rhombohedral Ta3Hg2C2 (space group R-3m, rhombohedral) / DFT (r2SCAN) / ρ 15.25 g/cm3 / energy relative to competing phases 123 meV per atom / cohesive energy E_c 6.10 eV per atom / total DOS at the Fermi energy 0.42 per eV per atom
monoclinic Na23In(CN2)12 (space group Cm, monoclinic) / DFT (r2SCAN) / incompressibility 45 GPa
rhombohedral LiMgAl4V6O16 (space group R3m, rhombohedral) / DFT (r2SCAN) / modulus of elasticity in shear 88 GPa / Young modulus 230 GPa
spinel Ni2GeO4 / a learned potential, on slabs that it relaxed and DFT didn't / weighted surface energy ⟨γ⟩ from the Wulff construction (slabs optimised with an ML potential, not with DFT) 1.97 J m⁻² / relative area of the predominant {hkl} family on the equilibrium crystal shape (ECS), from MLIP-optimized slabs without DFT reoptimization 39 % / flatness of the equilibrium crystal shape from slabs relaxed with a machine-learning potential rather than DFT 1 / Wulff shape elongation (MLIP-relaxed slabs, no DFT relaxation) 1 / equilibrium morphology sphericity (slabs optimised by ML potential, not by DFT) 0.96
rhombohedral Li6PbCd2O6 (space group R-3, rhombohedral) / DFT (r2SCAN) / average volume per atom 10.8 Å3/atom
CuMg30InV16O72 (space group P3) / hybrid DFT (HSE06) / theoretical bandgap energy 1.86 eV
trigonal NiMo2O7 (space group P-3, trigonal) / r²SCAN+U+rVV10 / average volume per atom 12.4 Å3/atom
cubic GeV2O7 (space group Pa-3, cubic) / r²SCAN+U / ρ 3.25 g/cm3 / energy relative to competing phases 21 meV per atom
triclinic K2Mo2O7(001) (space group P-1, triclinic) / DFT (PBEsol) / surface energy per unit area 0.20 J m⁻²
SmNi3Ge3 (space group I4/mmm) / DFT (r2SCAN) (remark: 4f moments left out) / net magnetic moment μ 0.00 μ_B/atom
monoclinic Ta6Nb5V3B8C8 (space group Cm, monoclinic) / DFT (r2SCAN) / net magnetic moment μ 0.00 μ_B/atom
trigonal PbSi2O6(10-11) (space group P-31m, trigonal) / r²SCAN+rVV10 (remark: about 0.8 eV less on a face of like energy) / ionization potential (semilocal DFT) 8.23 eV / electron affinity (semilocal DFT) 6.59 eV
LT-HfMo2O8 / DFT (r2SCAN) / ρ 4.20 g/cm3 / energy relative to competing phases -7 meV per atom / cohesive energy E_c 6.22 eV per atom
tetragonal ordered Hf0.125Ti0.875O2 (space group P-42m, tetragonal) / DFT (r2SCAN) / theoretical bandgap energy 2.55 eV
tetragonal CsCaPO4 (space group I-4, tetragonal) / DFT (r2SCAN) / net magnetic moment μ 0.00 μ_B/atom
hexagonal SrGaSbO (space group P6_3mc, hexagonal) / r²SCAN+rVV10 / incompressibility 55 GPa